Task: estimate the TPSS result for CaAgMgSi2 (space group I-4m2).
Answer: electronic density of states near the Fermi level (within about 0.2 eV) 0.192 states/eV per atom

Task: estimate the HSE06 result for cubic W2MoCr (space group Fm-3m, cubic).
Answer: electronic density of states near the Fermi level (within about 0.2 eV) 0.234 states/eV per atom and mean Fermi velocity ⟨vF⟩ 4.217 10⁵ m/s

Q: What does MS2 give for Zr2InGa (space group P4/mmm)?
A: The electronic density of states near the Fermi level (within about 0.2 eV) is 0.646 states/eV per atom and the mean Fermi velocity ⟨vF⟩ is 4.293 10⁵ m/s.

Q: What does PBEsol give for C40 VSi2 (space group P6222) (+1% biaxial strain in the (11-20) plane)?
A: The electronic density of states near the Fermi level (within about 0.2 eV) is 0.602 states/eV per atom, the E_strain is 3.730 meV per atom and the mean biaxial stress (tension positive) is 4.616 GPa.

Task: estimate the HSE06 result for TiCu2Al (space group Fm-3m) (-1% biaxial strain in the (110) plane).
Answer: electronic density of states near the Fermi level (within about 0.2 eV) 0.327 states/eV per atom, mean Fermi velocity ⟨vF⟩ 6.593 10⁵ m/s, E_strain 2.441 meV per atom and mean biaxial stress (tension positive) -2.957 GPa

Q: What does PBEsol give for orthorhombic V5Pd (space group Cmmm, orthorhombic) (uniaxial strain ε = -1.5% along [001])?
A: The electronic density of states near the Fermi level (within about 0.2 eV) is 0.873 states/eV per atom, the E_strain is 1.793 meV per atom and the longitudinal stress in uniaxial tension (+) or compression (−) is -3.284 GPa.

Task: estimate the optB88-vdW result for Mn3Pd (space group Pm-3m).
Answer: electronic density of states near the Fermi level (within about 0.2 eV) 1.327 states/eV per atom, mean Fermi velocity ⟨vF⟩ 3.128 10⁵ m/s, DOS spin polarization near EF 14.11 % and largest local magnetic moment (spin contribution) 0.376 Bohr magnetons

Q: What does r2SCAN+D3(BJ) give for rhombohedral LaBr2 (space group R3m, rhombohedral) (+2.4% biaxial strain in (0001), no Poisson relaxation) (remark: doubtful: the average over energy may be far from the value at the Fermi level itself, and can even change the other way)?
A: The electronic density of states near the Fermi level (within about 0.2 eV) is 1.539 states/eV per atom.